DFT-PBEsol run on Ba2Au3SnSb4 (C222), Sr substituting for Ba, 1 in 6 finished: substitution energy = 0.53 eV
DFT-PBEsol run on intermetallic ScIrGa2 (P2_1/m, no. 11) finished: elastic Debye temperature = 252.5 K